DFT results

Sn2ZrO6 (Pbcn) by r2SCAN => formation energy -2.46 eV/atom
Sr3FeSbO7 (I4mm) by r2SCAN+U => formation energy -2.54 eV/atom
Zr2OSe3 (P21/m) by r2SCAN+rVV10 => formation energy -2.10 eV/atom
HfPtGe (Pnma) by r2SCAN => formation energy -0.96 eV/atom